- bare C54-TiSi2(001), HfCl4 adsorbed on a full inhibitor layer of (dimethylamino)trimethylsilane (bound by SiMe3(NMe2) → SiC3H9* + C2H6N*; 1.3 per nm²), less one molecule per cell,, 1.57 nm² cell: transition-state theory on optB88-vdW//r²SCAN+rVV10 (remark: not checked against measurements; its electronic state is in doubt; the slab has a lower form; with estimated vibrations) Arrhenius activation energy of molecular desorption (250 °C) 3.56 eV, log10 of the rate constant of molecular desorption in s⁻¹ (150 °C) -24.7, log10 of the rate constant of molecular desorption in s⁻¹ (250 °C) -16.6, log10 of the rate constant of molecular desorption in s⁻¹ (350 °C) -11.1
- a-Al₂O₃ (7.2 OH/nm²), reaction MoCl5 → MoCl4* + Cl* at a full inhibitor layer of dichlorodimethylsilane (bound by SiMe2Cl2 + H* → SiC2H6Cl* + HCl; 3.6 per nm²), 1.11 nm² cell, gas at 10 Pa: transition-state theory on rev-vdW-DF2//r²SCAN+rVV10 (remark: not checked against measurements; a surface atom is drawn up, over an unknown barrier; an inhibitor lifts off the surface, over an unknown barrier; from a constrained structure, not a true saddle; includes a rearrangement of the surface; one patch of a glass that a learned potential made; other bonds change too; the slab has a lower form; the top may be a constrained point on the way into the layer; with estimated vibrations) log10 of the rate constant of the reaction from the adsorbed state in s⁻¹ (400 °C) -14.5
- L12 Mg₃In [No. 221]: HSE06 (remark: not checked against measurements) Fermi surface area summed over both spins 32.8 Å⁻², mean Fermi velocity 13.1 ×10⁵ m/s, density of states at the Fermi level 0.357 states/(eV atom)
- H/Si(110) (H-capped everywhere but the reacting site), band of the Si-H stretch of SiH bonded to three Si (mixed with the Ge-H stretch of GeH3 bonded to Si; 2 modes per cell) at the reacting site before the step GeH3* → GeH* + H2(g) (at two bonded surface atoms (Si-GeH3 and Si-H)), 1.3 nm² cell: r²SCAN+rVV10 mean length of the stretching bonds 1.492 Å, Cartesian force constant between the bond's two atoms (along the bond) 16.0 eV/Å², share of the named motion in the band 75 %
- Si-Si bond oxidation by H₂O₂ in water (silicon cluster model SiH(SiH₃)(OH)-SiH₃), 3 further explicit waters, etchant at 1 mol/L, an alternative to the lowest path found, multistep oxidation: r²SCAN-D4/SMD//B3LYP-D4 (remark: this method missed its lab check) Gibbs energy barrier at 25 °C (largest rise from the reactants or any minimum reached first) 61.2 kJ/mol
- surface dissociation step CH₂CHCCH* + * → CH₂CHCC* + H* on Al/Co-terminated CoAl(110): optB88-vdW//rev-vdW-DF2 (remark: the same calculation in rev-vdW-DF2 missed its lab check) activation barrier from the adsorbed reactant 0.93 eV, energy of the transition state relative to the gas-phase reactant -1.93 eV
- CC(O)CCO* → 2 CCO* on Mo(321): harmonic transition-state theory on r²SCAN+rVV10//rev-vdW-DF2 (remark: the same calculation in rev-vdW-DF2 missed its lab check on barriers) log10 of the forward rate constant in s⁻¹ (200 °C) 2.1, log10 of the forward rate constant in s⁻¹ (300 °C) 4.2, log10 of the forward rate constant in s⁻¹ (400 °C) 5.7, log10 of the backward rate constant in s⁻¹ (300 °C, per site at unit coverages) -1.1
- polar orthorhombic (Pca21) ZrO2 with Y on 3.12% of the cation sites and Nb on 3.12% of the cation sites, stress-free, one quasi-random Zr30YNbO64 cell, single domain, axis 1 the long one and 3 along the polarization as counted from fluorite: PBEsol (remark: not checked against measurements) elastic constant C44 80 GPa, elastic constant C55 83 GPa, elastic constant C66 119 GPa
- Ga1 In1 O4 Zn1 [No. 10], O interstitial, with its cations ordered, in its lowest form at each charge: DD-r²SCAN (remark: not checked against measurements) lowest principal value of the elastic dipole (positive if it expands the crystal) (charge -2, Fermi level at the valence band top) -1.0 eV, middle principal value of the elastic dipole (positive if it expands the crystal) (charge -2, Fermi level at the valence band top) 11.1 eV, highest principal value of the elastic dipole (positive if it expands the crystal) (charge -2, Fermi level at the valence band top) 16.5 eV
- Cu [No. 225], in compression along [110], other stresses relaxed: r²SCAN (remark: past the first instability in r2SCAN) strain energy (at 20% compressive strain) 701.1 meV/atom, strain energy (at 22% compressive strain) 947.0 meV/atom, strain energy (at 24% compressive strain) 1258.8 meV/atom, strain energy (at 26% compressive strain) 1652.2 meV/atom, strain energy (at 28% compressive strain) 2144.1 meV/atom, strain energy (at 30% compressive strain) 2756.3 meV/atom
- B1 MgO, H at an interstitial site, in its lowest form at each charge: r²SCAN (remark: not checked against measurements) relaxation volume (charge +1, Fermi level at the valence band top) 4.9 Å³, relaxation volume (charge +1, Fermi level at the conduction band bottom) 14.7 Å³, slope of the formation energy with tensile biaxial strain in the (001) plane (charge +1, Fermi level at the valence band top) -71 meV/%, slope of the formation energy with tensile strain under uniaxial stress along [110] (charge +1, Fermi level at the valence band top, minimum over orientations) -52 meV/%, slope of the formation energy with tensile strain under uniaxial stress along [110] (charge +1, Fermi level at the valence band top, maximum over orientations) -15 meV/%
- the gas-phase reaction SbH2(NiPr2) → SbH + HNiPr2: CCSD(T)//PBE0-D3(BJ) (remark: not checked against measurements; the products need a change of spin) activation enthalpy at 298 K (one step) 155.1 kJ/mol
- β-Si₃N₄, Si vacancy, charge -3, spin 1/2, about Cs symmetry, nucleus: Si with 4 N at 1.65 to 1.78 Å, part of the defect, 1.65 Å from the atom with the most spin: PBEsol on HSE06 geometries net spin on the atom (in its Voronoi cell) 0.008 electrons
- hydroxylated monoclinic ZrO₂(-111) with 4.5 bridging OH nm⁻², reaction O-H* + Hf(NO3)4 → O-Hf(NO3)3* + HNO3, 1.33 nm² cell, gas at 10 Pa: transition-state theory on r²SCAN+rVV10 (remark: this method missed its lab check on sticking probabilities; a higher saddle may lie on the way; a lower path may exist; includes a rearrangement of the surface; the adsorbed molecule has a nearly broken bond; the saddle may be that of another motion) Arrhenius activation energy of the reaction from the adsorbed state (250 °C) 1.69 eV, log10 of the prefactor of the reaction from the adsorbed state in s⁻¹ (250 °C) 13.2, log10 of the rate constant of the reaction from the adsorbed state in s⁻¹ (250 °C) -3.0
- amorphous HfO2 with 6.7 OH per nm², reaction [C2H5O]* + HfCl4 → Cl* + [C2H5O]HfCl3 at a full inhibitor layer of ethanol (bound by EtOH + OH* → C2H5O* + H2O; 5.9 per nm²), 1.19 nm² cell: HSE06-D3(BJ)//r²SCAN+rVV10 (remark: not checked against measurements; in the adsorbed product the ligand only bridges to the surface; one patch of a glass that a learned potential made) reaction energy (from the separated reactants to the adsorbed products) -1.32 eV
- NiCl₂(C₂H₄) → NiCl₂ + C₂H₄ (gas phase): B2GP-PLYP-D3(BJ)//ωB97X-D3(BJ) (remark: not checked against measurements) bond dissociation energy at 0 K 0.62 eV
- monoclinic ZrO₂, space group P21/c, doped with nickel (6.25% of cation sites) and containing 3.12% compensating oxygen vacancies, stress-free, one quasi-random Zr30Ni2O62 cell: HSE06 mean static permittivity (at fixed strain) 18.6, lowest principal static permittivity (at fixed strain) 15.9, middle principal static permittivity (at fixed strain) 19.3, highest principal static permittivity (at fixed strain) 20.5
- five-coordinate site of GaF₃(01-12), ligand transfer F* + Hacac → acac* + HF, which hands acac to a top Ga atom (originally bonded to 5 F), 2.01 nm² cell: rev-vdW-DF2//r²SCAN+rVV10 (remark: not checked against measurements) adsorption energy before reaction (negative if bound) -1.90 eV, reaction energy (from the separated reactants to the separated products) -0.87 eV, reaction energy (from the separated reactants to the separated products, in the surface's lowest form found) -1.01 eV
- gaseous BMe2(NH3), name: amminedimethylboron: ωB97M-V//ωB97X-D3(BJ) change in the cation's energy on relaxing from the neutral's geometry -0.93 eV
- 3C-SiC [No. 216], C-site Sr, charge +4, no free-carrier scattering, 1e20 defects/cm³, 300 K, relaxation-time approximation: PBEsol (partly with r²SCAN force constants) + T-matrix and Boltzmann transport (remark: the same calculation in r2SCAN missed its lab check on dopants that give free carriers; the defect's scattering is probably a little low; from a small supercell, whose images affect the defect strongly; rough, as an atom is too loosely held to be harmonic) phonon frequency (below which 50% of the heat is carried) 3.9 THz, phonon mean free path (below which 50% of the heat is carried) 400 nm
- CH3N adsorbed on Al/Sc-terminated Al3Sc(111): rev-vdW-DF2 (remark: this method missed its lab check) formation energy (against CH4(g), NH3(g) and H2(g)) -0.31 eV
- B1 N1 [No. 216], in shear on (111) along [-1-12], other stresses relaxed: PBEsol true shear stress (at 21% shear strain) 79.7 GPa, true shear stress (at 24.5% shear strain) 89.6 GPa, true shear stress (at 25.8% shear strain) 91.6 GPa, true shear stress (at 26.2% shear strain) 91.8 GPa, true shear stress (at 27.1% shear strain) 89.3 GPa
- amorphous In-Ga-Zn-O (In:Ga:Zn = 1:4:1), O atom (neighbours Ga at 1.83 Å (which has 4 O), Ga at 1.87 Å (5 O), In at 2.16 Å (5 O); 3.25 Å from the defect) at an O vacancy (charge +1; the missing O was bonded to 1 Ga and 2 Zn; nearest metals Zn at 1.6 Å, Ga at 2.0 Å, Zn at 2.2 Å, Ga at 3.2 Å and In at 3.6 Å): HSE06 on r²SCAN geometries (remark: a learned potential made the glass; this form is never the stable one in HSE06) net s spin on the atom (in its PAW sphere) 0.003 electrons, net p spin on the atom (in its PAW sphere) 0.047 electrons
- the aqueous equilibrium [Co(H2O)6]²⁺ + S2O3²⁻ ⇌ [Co(S2O3)(H2O)5] + H2O, ligand, in any protonation state: thiosulfate: ωB97M-V/SMD//B3LYP-D4 with no outer waters (remark: this method missed its lab check; the method's mean absolute error on like measurements is 8.1 log units) log10 of the binding constant at 25 °C 10.7, standard Gibbs energy of reaction at 25 °C -60.9 kJ/mol
- alpha-GaN, N vacancy paired with Ga-site Cd, net spin 0 μB at charge +2 and 1 μB at charge +1: HISS (remark: one charge is never the lowest (negative U)) mass-weighted displacement ΔQ between the charge states (+2/+1) 4.55 amu^½ Å, largest displacement of an atom between the charge states (+2/+1) 0.30 Å
- crystalline Si(110) with a nitrided SiO₂ overlayer, Si atom (bonded to 4 O at 1.61 to 1.63 Å; 1.4 Å into the amorphous SiO2 from the interface) in a stack: HSE06 (remark: one small model of the interface) intrinsic-atomic-orbital (IAO) charge of Si (ground state) 1.80 e
- ordered Hf₀.₅Zr₀.₅O₂ [No. 65], Ta at an interstitial site: DD-RSH-CAM (remark: a lower state may be missing; spin-orbit coupling matters here, and is left out; less sure for a partly filled d or f shell; an unsure finite-size correction; a charge may not be stable; this method missed its lab check) transition level above valence band (+5/+4) 4.05 eV, transition level below conduction band (+5/+4) 2.40 eV
- face-centered cubic Al, substitutional Ni: RPBE (remark: the same calculation in PBEsol missed its lab check) relaxation volume -10.6 Å³, slope of the formation energy with tensile biaxial strain in the (111) plane 54 meV/%, slope of the formation energy with tensile strain under uniaxial stress along [100] 15 meV/%
- polar orthorhombic (Pca21) HfO2 with uncompensated vacancies on 1.56% of the O sites, (001) film at -2% biaxial strain, Hf32O63 cell, uniform polarization reversal with the polar and spacer layers swapping roles: HSE06 on r²SCAN+rVV10 geometries calculated band gap (at the transition state) 2.67 eV
- PH₃* → PH₂* + H* step on the Si-terminated IrSi(011) slab (axes b < a < c): r²SCAN+rVV10//rev-vdW-DF2 (remark: the same calculation in rev-vdW-DF2 missed its lab check; the saddle has no imaginary mode on a rigid slab) activation barrier from the adsorbed reactant 0.26 eV, energy of the transition state relative to the gas-phase reactant -1.21 eV
- diffusion of the Al vacancy along the Σ5 (310)[001] symmetric tilt grain boundary in θ-CuAl2: PBEsol (remark: not checked against measurements) segregation energy from the same defect in bulk CuAl2 (negative if bound) -0.87 eV
- Ta(CH₃O) adsorbate on an ε-TaN(10-11) slab with N termination: optB88-vdW//rev-vdW-DF2 (remark: the same calculation in rev-vdW-DF2 missed its lab check) formation energy (against Ta(s), CH4(g), H2O(g) and H2(g)) -0.20 eV